{"formula": "monoclinic HfO2", "sg": "P21/c", "case": "Sn–Y complex (Sn_Hf–Y_Hf), charge 0, spin 1/2, about C1 symmetry, nucleus: Hf with 7 O at 2.03 to 2.20 Å, 2.2 Å from the atom with the most spin", "xc": "HSE06", "site spin magnetisation (Voronoi-cell integration) [electrons]": -0.006, "net p-electron spin within the atom's projector augmented-wave sphere [electrons]": -0.001, "d-projected spin magnetization within the atom's PAW sphere [electrons]": -0.005}
{"formula": "hydroxylated monoclinic ZrO2(001), with 7.5 bridging OH per nm²", "case": "reaction O-AlMeCl* + H2O → O-AlCl(OH)* + CH4 (co-reactant's ligand exchange; following O-H* + AlMe2Cl → O-AlMeCl* + CH4; the grafted Al is bonded to two O and one OH of the surface), 1.07 nm² cell", "xc": "transition-state theory on r2SCAN+rVV10", "remark": "this method missed its lab check on barriers; a higher saddle may lie on the way; the barrier may be largely the molecule's release from another site", "log10 reaction rate (s⁻¹ per free site, from the gas, 1 Torr, 200 °C)": 1.9, "log10 reaction rate (s⁻¹ per free site, from the gas, 1 Torr, 300 °C)": 2.0, "log10 reaction rate (s⁻¹ per free site, from the gas, 1 Torr, 400 °C)": 2.0, "log10 k for the surface reaction of the adsorbed reactant (k in s⁻¹, 100 °C)": -0.5, "log10 k for the surface reaction of the adsorbed reactant (k in s⁻¹, 200 °C)": 2.3, "log10 k for the surface reaction of the adsorbed reactant (k in s⁻¹, 300 °C)": 4.1}
{"formula": "V adatom on free-standing 1H-MoTe2 monolayer with a Mo monovacancy", "xc": "r2SCAN+rVV10", "remark": "not checked against measurements; leaving the opening costs more", "activation energy for penetration of the sheet from its lowest-energy site [eV]": 6.06}
{"formula": "monoclinic (P21/c) Hf0.5Zr0.5O2 with Al on 12.5% of the cation sites and Mo on 6.25% of the cation sites", "case": "stress-free, one quasi-random Hf13Zr13Al4Mo2O64 cell", "xc": "HSE06", "remark": "not checked against measurements", "shortest axis of the pseudocubic unit cell [Å]": 5.083, "intermediate pseudocubic lattice constant [Å]": 5.094, "largest pseudocubic lattice parameter [Å]": 5.328}